{"formula": "monoclinic scandium vanadium chloride ScVCl6", "sg": "C2/c, #15", "xc": "r2SCAN+U+rVV10", "in-plane electron mass [m_0]": 5.4, "m*_DOS (electrons) [m_0]": 6.3, "electron effective density of states (Nc) at 300 K [cm⁻³]": 4e+20, "CB1–CB2 separation within the CBM spin channel [eV]": 1.13, "hole effective mass [m_0]": 15, "m_h* (∥ layers) [m_0]": 10}
{"formula": "orthorhombic As1 O2", "sg": "Pnma, #62", "xc": "r2SCAN+rVV10", "in-plane electron mass [m_0]": 0.79, "m*_DOS (electrons) [m_0]": 2.1, "electron effective density of states (Nc) at 300 K [cm⁻³]": 7.5e+19, "energy of the next conduction band above the lowest one [eV]": 0.00, "hole effective mass [m_0]": 3.7, "m_h* (∥ layers) [m_0]": 5.5}
{"formula": "C14H9CuNO5", "sg": "P21", "xc": "r2SCAN+rVV10", "in-plane electron mass [m_0]": 24, "m*_DOS (electrons) [m_0]": 7.3, "electron effective density of states (Nc) at 300 K [cm⁻³]": 5e+20, "CB1–CB2 separation within the CBM spin channel [eV]": 0.00, "energy separation to the opposite-spin conduction band minimum [eV]": 0.46, "valence band DOS mass [m_0]": 14}
{"formula": "monoclinic Dy1 N3 O9", "sg": "P2_1/c, #14", "xc": "r2SCAN+rVV10", "in-plane electron mass [m_0]": 2.8, "m*_DOS (electrons) [m_0]": 3.5, "electron effective density of states (Nc) at 300 K [cm⁻³]": 1.6e+20, "energy of the next conduction band above the lowest one [eV]": 0.06, "hole effective mass [m_0]": 13, "m_h* (∥ layers) [m_0]": 9.8}